Simulation summary

When Br4CsGaMg (#11) is calculated with r²SCAN+rVV10, the electron effective mass m* is 0.86 m_e.